DFT results

[PBE] TiWAlC (P-6m2), P-6m2 order with 0% unlike pairs: density of states within about 0.4 eV of the Fermi level = 0.411 states/eV per atom
[PBEsol] Y2AlN3 (No. 146): density = 4.600 g/cm³, mean distance to the nearest neighbour = 2.037 Å, lattice constant a = 6.329 Å, lattice constant c = 15.41 Å, mean distance from the Y site to its 4 nearest neighbours = 2.244 Å
[PBE] Ca2Cd2O3S (No. 123): formation energy = -1.85 eV/atom
[PBEsol] VN (No. 225): density = 6.386 g/cm³, mean distance to the nearest neighbour = 2.036 Å, lattice constant a = 4.073 Å, mean distance from the V site to its 6 nearest neighbours = 2.036 Å [measured: density = 6.102 g/cm³ (B1 rock-salt, calculated from X-ray lattice constant), a = 4.129 Å (fcc)]
[PBEsol] CuRh2O4 (No. 227), at 3 gigapascals: lattice constant a = 8.434 Å, density = 7.382 g/cm³, mean distance to the nearest neighbour = 1.991 Å, shortest distance from Cu to its first shell of neighbours = 1.978 Å, longest distance from Cu to its first shell of neighbours = 1.978 Å, change in volume = -1.592 %
[PBE] TiSi2 (No. 225): magnetic moment = 0.14 μB/atom
[PBE] MnFeGa2F10 (No. 12) (remark: doubtful): electron effective mass = 0.47 m_e
[PBEsol] ordered Sn0.5Si0.5O2 (No. 65), (001)-plane biaxial strain: -0.75%: calculated band gap = 2.20 eV